Within PBEsol, Y2VP2O2 (space group P-6m2) (at 2.5 GPa) (remark: doubtful) is found to have a density of states within about 0.2 eV of the Fermi level of 0.358 states/eV per atom.
Within SevenNet-0 (machine-learned potential), rhombohedral Sc₂BiAlO₆ (space group R3) (remark: without LO-TO splitting) is found to have a highest zone-center phonon frequency of 625 cm⁻¹.
Within LDA, In5Ga3Te3Se5 (space group Cm) (-1% uniaxial strain along [010]) is found to have a volume of 28.6 Å³ per atom.
A sheet of MnCl2 was studied in HSE06 (remark: not the ground state), where its largest spin moment on one atom equals 4.564 μB.
Al3As2Sb (space group C222) was studied in LAK, where its energy relative to the I-4m2 order equals -0.064 meV/atom.
Within SevenNet-l3i5 (machine-learned potential), trigonal Cd₂HgZnTe₄ (space group P3m1) (P3m1 atomic arrangement with 40% mixed pairs) is found to have an energy relative to the P3m1 order with 20% unlike pairs of -0.308 meV/atom.
Within vdW-DF-C09, cubic Li₂AgBi (space group Fm-3m) is found to have a density of states within about 0.4 eV of the Fermi level of 0.229 states/eV per atom.
Within PBE, a sheet of ZnPb2O3 is found to have a mean distance to the nearest neighbour of 2.181 Å, a height between the outermost atoms of 2.392 Å, a lattice constant a of 5.685 Å, a lattice constant b of 17.20 Å and a mean distance from the Pb site to its 4 nearest neighbours of 2.356 Å.